With r2SCAN-D4/SMD//B3LYP-D4 with 12 explicit outer waters, we obtain for the reaction of [TaO(OH)4(H2O)]⁻ with H3PO4 in water to give [Ta(HPO4)(OH)4(H2O)]⁻ and H2O (ligand, in any protonation state: phosphate) (remark: not checked against measurements, and ωB97M-V/SMD's mean absolute error on binding constants is 1.8 log units) a log10 of the equilibrium constant at 25 °C of 4.7. Calculations on the conversion of [MoO2(OH)2(H2O)] to [MoO2(C4H5O6)(OH)(H2O)] in water with uptake of C4H6O6 and release of H2O (ligand, in any protonation state: L-tartrate) with LC-ωPBE-D3(BJ)/SMD//B3LYP-D4 with no outer waters (remark: not checked against measurements, and ωB97M-V/SMD's mean absolute error on binding constants is 8.1 log units) yield a log10 of the equilibrium constant at 25 °C of 2.7.